Simulation summary

Within HSE06 on r2SCAN geometries, an O atom (bonded to 2 Ga and 2 Zn at 1.86 to 2.16 Å) in Ga-Zn-O in the amorphous phase (Ga:Zn at. ratio 5:1) (melt-quench model no. 8, without defects) (remark: such values missed their lab check; a learned potential made the glass) is found to have a C_Q(¹⁷O) of 2.68 MHz.

Within optB88-vdW//rev-vdW-DF2, the reaction Ir(cod)(Cp)* → Ir(Cp)* + cod* on Ir(111) precovered with 7.4 O per nm² (1.61 nm² cell, cod: 1,5-cyclooctadiene) (remark: the same calculation in rev-vdW-DF2 missed its lab check on clean surfaces' barriers; DFT didn't follow the whole path) is found to have an ETS − EIS, with the adsorbed reactant as initial state of 1.22 eV.

The reaction Ta-O-H* + SiH(NMe2)3 → Ta-O-SiH(NMe2)2* + HNMe2 (next cycle's ligand exchange; following O-H* + TaCl5 → O-TaCl4* + HCl and then O-TaCl4* + H2O → O-TaCl3(OH)* + HCl and then O-TaCl3(OH)* + H2O → O-TaCl2(OH)2* + HCl and then O-TaCl2(OH)2* + H2O → O-TaCl(OH)3* + HCl and then O-TaCl(OH)3* + H2O → O-Ta(OH)4* + HCl; the grafted Ta is bonded to one O and one OH of the surface) on α-cristobalite SiO₂(101) with a single-silanol surface concentration of 4.9 × 10¹⁴ cm⁻² (in-plane supercell area of 1.63 nm²) was studied in r2SCAN+rVV10, where its reaction-induced change in the cell's outward surface dipole, with any gaseous byproduct removed, relative to the surface before the step equals 0.10 e Å.

Within PBEsol on HSE06 geometries, silicon-site magnesium paired with silicon-site vanadium in 4H-SiC (4H polytype, charge +1, spin 1, on the hexagonal site of Si and the quasi-cubic site of Si, about Cs symmetry, nucleus: Mg with 4 C at 2.09 to 2.16 Å, part of the defect, 2.12 Å from the atom with the most spin) is found to have a ²⁵Mg quadrupolar coupling constant CQ of -5.84 MHz and a net spin within the atom's Voronoi cell of 0.084 electrons.

Gold interstitial migration in C-type Sc₂O₃ (path: the lowest for long-range travel, charge +1) was studied in DFT-r2SCAN (remark: a rival form or path lies close; not checked against measurements), where its activation volume for migration (positive when the barrier increases with pressure) equals 6.9 Å³, its biaxial strain sensitivity of the activation energy for migration, (001) plane, tension positive, signed minimum over orientations equals -120 meV/%, its rate of change of the diffusion barrier with equibiaxial tensile strain in the (001) plane, highest value over orientations equals -49 meV/%, its min. dE_m/dε over orientations (uniaxial stress ∥ [110], tensile ε > 0) equals -149 meV/% and its largest (most positive) strain coefficient of the migration energy among orientations, under uniaxial tension along [110] equals 79 meV/%.

Silicon-site iridium in zinc-blende Si₀.₅Ge₀.₅ in F-43m (ordered alloy, total magnetic moment 1 μB for q = 0 and 0 μB for q = -1) was studied in DFT-r2SCAN (remark: the same atoms are lower as another defect; the spin is unsure; this method missed its lab check), where its (0/−1) level relative to the valence band maximum equals 0.71 eV and its (0/−1) level's depth below the conduction band minimum equals 0.06 eV.

RhCl(CO)₂ + Ga(CH₃)₃ → Rh(CH₃)(CO)₂ + Ga(CH₃)₂Cl (gas-phase ligand exchange) was studied in ωB97X-D3(BJ), where its R_Rh–Cl (reacting bond in reactant 1) equals 2.24 angstrom, its Rh–Cl Mayer bond order in the first reactant (reacting bond) equals 0.84, its Hirshfeld stockholder charge of the first reactant's rhodium atom equals 0.27 e, its length of the reacting Ga–C bond in the second reactant equals 1.97 angstrom, its second-reactant Mayer bond order for the Ga–C bond that undergoes reaction equals 1.03 and its net atomic charge of Ga in the second reactant from Hirshfeld analysis equals 0.52 e.

Within r2SCAN ΔSCF on r2SCAN+rVV10 geometries, a surface Sn atom (bonded to 5 O, and to O of the adsorbate; 1.5 Å below the adsorbate-free surface's top heavy atom; one of 2 alike) beside reacted acetic acid (split into C2H3O2 (on Sn) and H (on O)) on bare rutile SnO2(110) (coverage 0.78 per nm²) (remark: its lab check passed, but had no case like this; other products may be lower) is found to have a Sn 3d5/2 relative binding energy (substrate line set to zero) of 0.31 eV, a Sn 3d5/2 XPS shift due to initial-state effects, measured from the substrate's own peak of 0.16 eV and a relaxation contribution to the Sn 3d5/2 chemical shift with respect to the substrate peak of 0.15 eV.

An O atom (bonded to 2 Si at 1.65 to 1.66 Å with an angle of 160°; 2.7 Å from the defect's centre; 2.4 Å into the amorphous SiO2 from the Si0.75Ge0.25/SiO2 interface at the channel's upper face) at a Si dangling bond (backed by one Ge, one O and one Si) with added OH (charge 0; 0.2 Å into the amorphous SiO2 from the Si0.75Ge0.25/SiO2 interface at the channel's upper face) in a stack of HfO₂/SiO₂ on Si₀.₇₅Ge₀.₂₅(001) pseudomorphically strained to Si was studied in r2SCAN ΔSCF on HSE06 geometries (remark: atoms' shifts narrowly missed their lab check; one small model of the interface; the alloy is an ordered stand-in), where its ΔBE of O 1s (reference: mean line inside the a-SiO₂ on top of the channel, defect absent) equals 0.33 eV.

Tellurium-site iodine in hexagonal MoTe₂ was studied in DFT-HSE06 (remark: this method missed its lab check), where its (+1/0) level relative to the valence band maximum equals 0.78 eV, its (+1/0) level's depth below the conduction band minimum equals 0.43 eV, its (0/−1) level relative to the valence band maximum equals 1.07 eV and its (0/−1) level's depth below the conduction band minimum equals 0.14 eV.

Ag on Ga's site in zinc-blende GaAs in F-43m (charge -2, atom: As with 3 Ga at 2.40 Å and 1 Ag at 2.51 Å, 2.5 Å from the defect) was studied in r2SCAN ΔSCF (remark: such values missed their lab check; one k-point can split like atoms by about 0.3 eV), where its As 3d core-level shift relative to the perfect crystal equals -0.99 eV, its initial-state contribution to the As 3d core-level shift relative to the perfect crystal equals -1.00 eV and its final-state term of the As 3d CLS (referenced to the defect-free bulk) equals 0.01 eV.

Within binary-encounter-Bethe (BEB) theory on G0W0 levels//ωB97X-D3(BJ), gaseous GeBr3I (name: tribromoiodogermane) (remark: not checked against measurements) is found to have an electron-impact total ionization cross section (TICS) at 100 eV of 19.2 Å², an electron-impact total ionization cross section (TICS) at 200 eV of 14.1 Å², an electron-impact total ionization cross section (TICS) at 500 eV of 7.78 Å² and an electron-impact total ionization cross section (TICS) at 1000 eV of 4.59 Å².

Within DFT-HSE06, Ga replacing Si near the interface of Si₃N₄ on the polar Al₀.₂₅Ga₀.₇₅N surfaces (d = 1.7 Å into a-Si₃N₄ from the metal-polar (0001) Al₀.₂₅Ga₀.₇₅N interface (#1), 4 N nearest neighbours) (remark: one site in one model; this method missed its lab check; includes rebonding) is found to have a vertical CTL from q = 0 to q = -1 with respect to the Al₀.₂₅Ga₀.₇₅N VBM of 2.13 eV, a Franck-Condon shift in the final state of the 0 → -1 charge transition of 1.12 eV and a ΔQ (0/-1) of 5.4 amu^½ Å.

An O atom (bonded to 3 In and 1 Zn at 2.14 to 2.19 Å) in amorphous In-Ga-Zn-O (In:Ga:Zn = 5:1:3) (melt-quench model no. 6, without defects) was studied in DFT-r2SCAN (remark: such values missed their lab check; a learned potential made the glass), where its C_Q(¹⁷O) equals -2.70 MHz and its EFG asymmetry parameter η equals 0.51.

Within RPBE//rev-vdW-DF2, the reaction Rh(acac)(cod)* + O* → Rh(cyclo[CH2CH2CHCHCH2CHCHCH])(acac)* + OH* on Rh(111) precovered with 5.1 O per nm² (1.57 nm² cell, acac: acetylacetonate, cod: 1,5-cyclooctadiene) is found to have an activation energy relative to the separately adsorbed reactants of 1.16 eV.

The band of the rock of NH2 bonded to Si (mixed with the Si-N stretch of NH2 bonded to Si; the lower in wavenumber of 2 such; 3 modes per cell) at the reacting site before the step N-H* + SiMe3(NMe2) → N-SiMe3* + HNMe2 on NH₂/NH-terminated amorphous Si₃N₄ (4.3 NH₂/nm², 4.3 NH/nm²) (in-plane cell area of 1.2 nm²) was studied in r2SCAN+rVV10 (remark: such values missed their lab check in r2SCAN+rVV10; one small patch, and a learned potential made the glass), where its lowest harmonic frequency in the band equals 858 1/cm and its harmonic wave number of the uppermost mode in the band equals 894 1/cm.

the reaction SiH2I2* → SiHI2* + H* on Si-terminated tetragonal WSi2(112) precovered with 14.5 F per nm² (1.24 nm² cell) was studied in harmonic transition-state theory on optB88-vdW//rev-vdW-DF2 (remark: the same calculation in rev-vdW-DF2 missed its lab check on clean surfaces' barriers; the layer has a lower arrangement that the search missed; the surface itself rearranges; counts from the reactant's rearranged layer; may include a further rebuilding of the surface; only an estimate, as no saddle converged), where its common logarithm of the reaction probability per surface collision from the gas phase at 300 °C, layer blocking not included equals -12.1.

The band of the Ga-O stretch of O bonded to two Ga and In (one mode per cell) at the reacting site before the step O-GaMe2* + H2O → O-GaMe(OH)* + CH4 (earlier: GaMe3 binds at O-H and loses Me as CH4) on a-InGaZnO₄ surface at a coverage of 6.9 OH/nm² (in-plane cell area of 1.2 nm²) was studied in r2SCAN+rVV10 (remark: such values missed their lab check in r2SCAN+rVV10; one small patch, and a learned potential made the glass), where its harmonic frequency equals 563 1/cm and its harmonic wavenumber ν̃ of the deuterated analogue (D instead of H) equals 564 1/cm.

Within DFT-HSE06, interstitial H defect near the interface between SiO₂ and Si(001) under a 1.5% tensile biaxial strain (amorphous SiO₂ layer, 1.2 Å away from interface 1, bonded to 1 silicon when the charge is +1 and to 1 hydrogen when it is -1) (remark: one site in one model; its rebonding leaves an atom further out short of a bond; the defect moves or rebonds away from this site; its depth differs with its charge) is found to have a net spin polarization N↑ − N↓ in charge state -1 of 0.00 μ_B, a minimum bond length at the H atom (H–H bond), charge state -1 of 0.744 angstrom and an atomic charge of H in the intrinsic atomic orbital basis, charge state -1 of -0.01 e.

Cl on O's site next to Nb on Zr's site in monoclinic ZrO2 in P21/c (charge +1, spin 1/2, on the O site with 3 Zr at a mean 2.09 Å, about C1 symmetry, nucleus: Zr with 7 O at 2.05 to 2.26 Å, 3.48 Å from the atom with the most spin) was studied in r2SCAN on HSE06 geometries, where its net spin within the atom's Voronoi cell equals 0.007 electrons.

The reaction AsH3(g) → AsH2* + H* (dissociative adsorption; AsH2 goes to the Ga atom and H to the N atom) at two bonded surface atoms (bare Ga and bare N) on clean GaAs(110) (1.35 nm² cell) was studied in r2SCAN+rVV10 (remark: not checked against measurements), where its precursor-state adsorption energy before reaction (negative = bound) equals -0.68 eV and its reaction energy relative to the separated reactants equals -1.80 eV.

Zirconium-site aluminum paired with oxygen-site nitrogen in ordered Hf₀.₅Zr₀.₅O₂ in Pc (polar orthorhombic phase, Hf and Zr in alternate (001) planes, charge +3, spin 1/2, on the O site with 1 Hf and 2 Zr at a mean 2.11 Å, about C1 symmetry, nucleus: O with 1 Al at 1.90 Å, 1 Zr at 2.16 Å and 2 Hf at 2.22 to 2.27 Å, 2.59 Å from the atom with the most spin) was studied in DFT-HSE06, where its principal component of A(¹⁷O) with the smallest absolute value equals 1.34 MHz, its principal component of A(¹⁷O) with the second-largest magnitude equals 1.57 MHz, its principal component of A(¹⁷O) with the largest absolute value equals -4.89 MHz and its core correction A1c to the ¹⁷O Fermi-contact hyperfine coupling equals 1.40 MHz.

Within LDA on r2SCAN+rVV10 geometries, a shorted capacitor of polar (Pca21) HfO2 (001) between VO2-ended SrVO3(001) electrodes (8 cation planes thick, cubic perovskite SrVO3 strained to fit the film, abrupt single-domain model, polarization counted from cubic fluorite) (remark: the same calculation in r2SCAN+rVV10 missed its lab check; the electrode is strained by up to 7.2%; an electrode reconstructed; sensitive to spin; includes any change in the interface's bonding) is found to have a ΔΦB for electrons (P away from electrode − P toward electrode) of -0.81 eV.

o-HfO₂ (Pca2_1) anion-doped with S on 6.25% of the anion sublattice (Hf₃₂O₆₀S₄ simulation cell under stress-free conditions, homogeneous 180° switching with the roles of the ferroelectric and spacer layers reversed) was studied in DFT (LDA) (remark: not checked against measurements), where its energy of the switched state relative to the initial state, with the dopant sites unchanged equals 82.0 meV per formula unit and its Ps = ΔP/2 along the c axis equals 56.6 μC cm⁻².